DFT results

PET-OMAD-S (machine-learned potential) gives In2Al4P3As3 (P3m1) a lowest ω_opt(Γ) (< 0 if imaginary) of 33.66 cm⁻¹. PET-OMat-S+D3(BJ) (machine-learned potential) predicts that Zn7S2Se2Te3 (R3m) has a lowest ω_opt(Γ) (< 0 if imaginary) of 24.28 cm⁻¹. MACE-MPA-0 (machine-learned potential) predicts that Hf4InC3 (P63/mmc) has a lowest ω_opt(Γ) (< 0 if imaginary) of 30.46 cm⁻¹. MACE-MPA-0 (machine-learned potential) predicts that CaMgSn2O6 (Pmn21) has a lowest ω_opt(Γ) (< 0 if imaginary) of 40.60 cm⁻¹. SevenNet-0 (machine-learned potential) gives HfCu5Au4 (C2/m) a lowest ω_opt(Γ) (< 0 if imaginary) of 41.90 cm⁻¹. MACE-MPA-0 (machine-learned potential) predicts that Ti2AlO5 (Cmcm) has a lowest ω_opt(Γ) (< 0 if imaginary) of -85.76 cm⁻¹. PET-OMAD-S (machine-learned potential) predicts that KTlAu2I4 (I222) has a lowest ω_opt(Γ) (< 0 if imaginary) of 21.19 cm⁻¹. PET-OMat-S (machine-learned potential) gives Hf2VMoN2 (Amm2) a lowest ω_opt(Γ) (< 0 if imaginary) of 68.74 cm⁻¹. DFT (LDA) predicts that γ-ZrH (P42/mmc) (biaxial ε_∥ = +1.6%, (001) plane) has a lowest ω_opt(Γ) (< 0 if imaginary) of 144.0 cm⁻¹. DFT-PBEsol predicts that Rh2Al2Si (P-3m1) has a lowest ω_opt(Γ) (< 0 if imaginary) of 191.6 cm⁻¹. SevenNet-0 (machine-learned potential) predicts that CaCr7O12 (Im-3) has a lowest ω_opt(Γ) (< 0 if imaginary) of -176.4 cm⁻¹. PET-OMat-S (machine-learned potential) gives Rh5Fe (P4/mmm) (remark: not the ground state) a lowest ω_opt(Γ) (< 0 if imaginary) of 93.93 cm⁻¹. PET-OMat-S+D3(BJ) (machine-learned potential) gives ordered GaTe0.625Se0.375 (Pm) (Pm-ordered, unlike-pair fraction 36%) a lowest ω_opt(Γ) (< 0 if imaginary) of 17.98 cm⁻¹. DFT-PBEsol gives Ag6Si (P4/mmm) a lowest ω_opt(Γ) (< 0 if imaginary) of 82.03 cm⁻¹. DFT (r2SCAN) gives Zr2VNiGe2 (P-4m2) (remark: doubtful) a lowest ω_opt(Γ) (< 0 if imaginary) of 102.7 cm⁻¹. DFT-PBEsol gives RbKNaAgF6 (F-43m) a lowest ω_opt(Γ) (< 0 if imaginary) of -33.97 cm⁻¹.